Computed values

compound & space group & case & method & result \\
\hline
Ti$_3$GeN$_2$ & P6$_3$/mmc & - & PBEsol+DMFT & largest lasting moment of a d shell in the paramagnet 0.081 μB; largest instantaneous moment of a d shell 1.549 μB; mass enhancement of the quasiparticles 1.179 \\
Ir$_2$AgRu$_4$ & Imm2 & at 6 GPa & PBEsol+DMFT & largest lasting moment of a d shell in the paramagnet 0.191 μB; largest instantaneous moment of a d shell 1.594 μB; mass enhancement of the quasiparticles 1.150 \\
MgMnSe2 & P-4m2 & -1% biaxial strain in the (001) plane & PBEsol+DMFT & largest lasting moment of a d shell in the paramagnet 4.803 μB; largest instantaneous moment of a d shell 4.823 μB \\
Mn3Ge & P63/mmc & - & PBEsol+DMFT & largest lasting moment of a d shell in the paramagnet 1.544 μB; largest instantaneous moment of a d shell 2.429 μB; mass enhancement of the quasiparticles 3.628 \\
Ni3Pt2Ag & Cm & - & PBEsol+DMFT & largest lasting moment of a d shell in the paramagnet 0.470 μB; largest instantaneous moment of a d shell 1.058 μB; mass enhancement of the quasiparticles 2.173 \\
TaCo6Ti5 & Cmmm & - & PBEsol+DMFT & largest lasting moment of a d shell in the paramagnet 0.477 μB; largest instantaneous moment of a d shell 1.622 μB; mass enhancement of the quasiparticles 1.621 \\
NiCr2S4 & Fd-3m & on the lattice of NiRh2S4 & PBEsol+DMFT & largest lasting moment of a d shell in the paramagnet 2.757 μB; largest instantaneous moment of a d shell 3.089 μB \\
Ti$_3$TaC$_3$ & Cmcm & -1.6% biaxial strain parallel to (010) & PBEsol+DMFT & largest lasting moment of a d shell in the paramagnet 0.067 μB; largest instantaneous moment of a d shell 1.524 μB; mass enhancement of the quasiparticles 1.049 \\